First-principles data

| Formula | Space group | Functional | Remark | Energy of mixing from CrRh and CrIr in the P4/mmm structure [meV/atom] |
|---|---|---|---|---|
| Cr4IrRh3 | I4/mmm | PET-OMat-S (machine-learned potential) | doubtful: the cell and its end members may not have kept one structure | -1.788 |